DFT results

Task: estimate the DFT (r2SCAN) result for N on O's site next to Sr on Hf's site in monoclinic HfO2 (P21/c) (charge +3, on the O site with 3 Hf at 2.04 to 2.14 Å) (remark: such values missed their lab check).
Answer: initial-state O 1s binding-energy shift from the perfect crystal (one atom 3.2 Å from the defect's centre) 0.12 eV, initial-state O 1s binding-energy shift from the perfect crystal (one atom 3.3 Å from the defect's centre) 1.43 eV, initial-state O 1s binding-energy shift from the perfect crystal (one atom 3.6 Å from the defect's centre) 0.85 eV, initial-state O 1s binding-energy shift from the perfect crystal (one atom 4.2 Å from the defect's centre, the lower in value of 2 sorts there) 0.48 eV, initial-state O 1s binding-energy shift from the perfect crystal (one atom 4.2 Å from the defect's centre, the higher in value of 2 sorts there) 0.60 eV and initial-state O 1s binding-energy shift from the perfect crystal (one atom 4.6 Å from the defect's centre) 1.05 eV